We ran HSE06 on MgCuF4 (space group P2_1/c, no. 14) (remark: without LO-TO splitting) and found that its top zone-centre optical mode is 544 cm⁻¹.